DFT results

* 3R-molybdenum disulfide: r2SCAN+rVV10 E_form -0.99 eV per atom [measured: MoS2 (2H, P63/mmc): formation enthalpy = -276.14 kJ/mol (298 K)]
* CaCu3MnTi3O12 in Im-3, substitutionally disordered alloy: r2SCAN+U E_form -2.38 eV per atom
* Ce2NiSiI2 in P3m1: r2SCAN+rVV10 E_form -1.21 eV per atom
* rhombohedral CCl2Pa2 in R-3m: r2SCAN+rVV10 E_form -1.46 eV per atom
* Co2FeAl0.75Si0.25 in Fm-3m, random alloy: r2SCAN E_form -0.41 eV per atom
* Bi0.5Lu1.5Ru2O7 in Fd-3m, substitutionally disordered alloy: r2SCAN E_form -2.12 eV per atom
* trigonal Al4Ga2O9 in P-3c1: r2SCAN E_form -2.89 eV per atom
* CaC2-type ytterbium dicarbide: r2SCAN E_form -0.29 eV per atom [measured: formation enthalpy = -75.3 kJ/mol (298 K)]
* gamma-dicalcium silicate in Pnma: r2SCAN E_form -3.33 eV per atom [measured: formation enthalpy = -2315.2 kJ/mol (γ (olivine), 298 K)]
* Sr0.5Ca3.5IrO6 in R-3c, substitutionally disordered alloy: r2SCAN E_form -2.57 eV per atom
* PdSiTe4 in C2/m: r2SCAN+rVV10 E_form -0.18 eV per atom
* Sr0.767Ba0.233S3 in P-421m, substitutionally disordered alloy: r2SCAN+rVV10 E_form -1.25 eV per atom
* Ca0.1Ba0.9MoO4 in I41/a, substitutionally disordered alloy: r2SCAN E_form -2.75 eV per atom
* ZnGe0.893Si0.107As2 in I-42d, random alloy: r2SCAN E_form -0.23 eV per atom
* Ba2SnS4 in P21/c: r2SCAN+rVV10 E_form -1.71 eV per atom
* Rb2Sc2As2O in I4/mmm: r2SCAN+rVV10 E_form -1.72 eV per atom
* BaTi0.905Sn0.095O3 in Pm-3m, random alloy: r2SCAN (remark: The cell didn't keep the structure that is given, since the atoms of one kind of site moved 0.12 Å together, so its values are those of a distorted form) E_form -3.32 eV per atom
* Y0.75La0.25NbO4 in C2/c, substitutionally disordered alloy: r2SCAN E_form -3.44 eV per atom
* Ca0.625Sr0.375V3O7 in Pnma, substitutionally disordered alloy: r2SCAN+U E_form -2.71 eV per atom
* InSb0.889As0.111 in F-43m, substitutionally disordered alloy: r2SCAN+rVV10 E_form -0.21 eV per atom
* SnS0.5O1.5 in P42/mnm, substitutionally disordered alloy: r2SCAN (remark: The cell didn't keep the structure that is given, since its atoms moved up to 1.2 Å from their sites, so its values are those of a distorted form) E_form -1.30 eV per atom
* Mo0.25Ir0.75O2 in P42/mnm, random alloy: r2SCAN+U E_form -1.29 eV per atom
* Cr0.083Bi1.917Te3 in R-3m, substitutionally disordered alloy: r2SCAN+rVV10 E_form -0.27 eV per atom
* orthorhombic F3KSr in Pmmn: r2SCAN E_form -3.65 eV per atom